compound, system, theory, remark, result
"Mn_2 on Ru(0001)-(2×2)-O (0.25 ML, hcp sites)", "best structure from the search, no reaction with the substrate", RPBE, the same calculation in r2SCAN+rVV10 missed its lab check; rests on an intact structure that is metastable against reacting with the surface, "cluster binding energy per atom vs. separated adatoms on the surface (positive = bound) 0.19 eV; E_detach (one atom to an isolated adatom) 0.38 eV; per-atom atomisation energy of the adsorbed cluster into gas-phase atoms, leaving the clean slab 2.72 eV"
2-atom Ir cluster on Si(100)-(2×1):H with one H on each dimer atom, "energetically lowest form found, including reactive binding to the surface", HSE06+D3(BJ)//r2SCAN+rVV10, "the same calculation in r2SCAN+rVV10 missed its lab check; an atom lies within the surface; the lowest form lies wholly beneath the top layer; it reacts with the surface, and a lower structure may well be missing", cluster binding energy per atom vs. separated adatoms on the surface (positive = bound) 0.33 eV
6-atom Nb cluster on the bare RuAl(110) surface, "best structure from the search, no reaction with the substrate", DFT (PBEsol), the same calculation in r2SCAN+rVV10 missed its lab check, cluster binding energy per atom vs. separated adatoms on the surface (positive = bound) 0.00 eV; E_detach (one atom to an isolated adatom) -0.04 eV; energy per atom relative to the bulk metal 0.46 eV; ΔE of fission into supported clusters of size 4 and 2 0.72 eV; ΔE of fission into supported clusters of size 3 and 3 0.81 eV
Rh_2 on hydroxylated m-HfO₂(1̄11) (2.3 terminal and 2.3 bridging OH groups per nm²), "best structure from the search, no reaction with the substrate", r2SCAN+rVV10, this method missed its lab check; may include a change of the surface itself; rests on an intact structure that is metastable against reacting with the surface, cluster binding energy per atom vs. separated adatoms on the surface (positive = bound) 0.21 eV; E_detach (one atom to an isolated adatom) 0.43 eV
a 3-atom Ir cluster on bare C54-TiSi2(001), "lowest form found, including any reaction with the surface", r2SCAN+rVV10, "this method missed its lab check; may include a change of the surface itself; it reacts with the surface, and a lower structure may well be missing; the thin slab distorts; the surface is metastable, as it has a lower form", cluster binding energy per atom vs. separated adatoms on the surface (positive = bound) -0.53 eV; energy per atom relative to the bulk metal -1.54 eV
a 6-atom Bi cluster on monolayer 1T-PtSe2, "lowest form found, unreacted with the surface", r2SCAN+rVV10, this method missed its lab check, "cluster binding energy per atom vs. separated adatoms on the surface (positive = bound) 1.52 eV; E_detach (one atom to an isolated adatom) 1.77 eV; per-atom atomisation energy of the adsorbed cluster into gas-phase atoms, leaving the clean slab 2.14 eV; ΔE of fission into supported clusters of size 4 and 2 1.33 eV; ΔE of fission into supported clusters of size 3 and 3 2.01 eV"
2-atom Au cluster on the bare InP(110) surface, "best structure from the search, no reaction with the substrate", rev-vdW-DF2, the same calculation in r2SCAN+rVV10 missed its lab check; a cluster changed between flat and heaped in this method, "cluster binding energy per atom vs. separated adatoms on the surface (positive = bound) 0.49 eV; E_detach (one atom to an isolated adatom) 0.97 eV; energy per atom relative to the bulk metal 0.52 eV; per-atom atomisation energy of the adsorbed cluster into gas-phase atoms, leaving the clean slab 2.85 eV"
a 6-atom Sn cluster on monolayer 1T-HfS2, "lowest form found, unreacted with the surface", DFT (PBEsol), the same calculation in r2SCAN+rVV10 missed its lab check, cluster binding energy per atom vs. separated adatoms on the surface (positive = bound) 0.30 eV; E_detach (one atom to an isolated adatom) 0.82 eV; ΔE of fission into supported clusters of size 4 and 2 1.14 eV; ΔE of fission into supported clusters of size 3 and 3 1.70 eV
Zn_3 cluster adsorbed on Cu(111), "best structure from the search, no reaction with the substrate", RPBE, the same calculation in r2SCAN+rVV10 missed its lab check, "cluster binding energy per atom vs. separated adatoms on the surface (positive = bound) 0.01 eV; E_detach (one atom to an isolated adatom) 0.12 eV; energy per atom relative to the bulk metal 0.00 eV; per-atom atomisation energy of the adsorbed cluster into gas-phase atoms, leaving the clean slab 0.74 eV"
6-atom zinc cluster supported on β-Si₃N₄(101̄0) bearing 4.5 NH₂ and 4.5 NH per square nanometre, "best structure from the search, no reaction with the substrate", DFT (PBEsol), the same calculation in r2SCAN+rVV10 missed its lab check; a lower structure may have been missed, "cluster binding energy per atom vs. separated adatoms on the surface (positive = bound) 0.49 eV; E_detach (one atom to an isolated adatom) 0.55 eV; energy per atom relative to the bulk metal 0.98 eV; per-atom atomisation energy of the adsorbed cluster into gas-phase atoms, leaving the clean slab 0.60 eV; ΔE of fission into supported clusters of size 4 and 2 0.81 eV; ΔE of fission into supported clusters of size 3 and 3 1.24 eV"
adsorbed In5 cluster on the basal plane of monolayer 1T-SnS₂, "best structure from the search, no reaction with the substrate", r2SCAN+rVV10, this method missed its lab check, "cluster binding energy per atom vs. separated adatoms on the surface (positive = bound) -0.17 eV; E_detach (one atom to an isolated adatom) -0.32 eV; per-atom atomisation energy of the adsorbed cluster into gas-phase atoms, leaving the clean slab 2.19 eV; ΔE of fission into supported clusters of size 3 and 2 -0.32 eV"
a 2-atom Mn cluster on α-cristobalite SiO2(101) with 2.4 OSiMe3 and 2.4 OH per nm², "lowest form found, unreacted with the surface", DFT (PBEsol), the same calculation in r2SCAN+rVV10 missed its lab check; an atom lies within the surface; may include a change of the surface itself; rests on an intact structure that is metastable against reacting with the surface, cluster binding energy per atom vs. separated adatoms on the surface (positive = bound) 0.42 eV; E_detach (one atom to an isolated adatom) 0.84 eV
2-atom Re cluster on the bare MgO(100) surface, "best structure from the search, no reaction with the substrate", rev-vdW-DF2, the same calculation in r2SCAN+rVV10 missed its lab check, "cluster binding energy per atom vs. separated adatoms on the surface (positive = bound) 2.03 eV; E_detach (one atom to an isolated adatom) 4.06 eV; energy per atom relative to the bulk metal 5.10 eV; per-atom atomisation energy of the adsorbed cluster into gas-phase atoms, leaving the clean slab 2.98 eV"
3-atom Mn cluster on TiN(111) terminated by a complete F layer at the positions of the next N layer, "best structure from the search, no reaction with the substrate", DFT (PBEsol), the same calculation in r2SCAN+rVV10 missed its lab check; rests on an intact structure that is metastable against reacting with the surface; an idealized termination, "cluster binding energy per atom vs. separated adatoms on the surface (positive = bound) 1.11 eV; E_detach (one atom to an isolated adatom) 2.09 eV; per-atom atomisation energy of the adsorbed cluster into gas-phase atoms, leaving the clean slab 1.23 eV"
Mn_2 on clean tetragonal W₂N(001) (β-Mo₂N structure), "energetically lowest form found, including reactive binding to the surface", RPBE, "the same calculation in r2SCAN+rVV10 missed its lab check; it reacts with the surface, and a lower structure may well be missing; its magnetic state differs between methods; the surface is metastable, as it has a lower form", "cluster binding energy per atom vs. separated adatoms on the surface (positive = bound) -0.07 eV; per-atom atomisation energy of the adsorbed cluster into gas-phase atoms, leaving the clean slab 3.34 eV"
Fe_2 cluster on the bare buckled-dimer Ge(100) surface in its p(2×2) cell, "energetically lowest form found, including reactive binding to the surface", DFT (PBEsol), "the same calculation in r2SCAN+rVV10 missed its lab check; may include a change of the surface itself; an atom lies within the surface; includes the cost of raising sunken adatoms to the surface; it reacts with the surface, and a lower structure may well be missing", cluster binding energy per atom vs. separated adatoms on the surface (positive = bound) -0.60 eV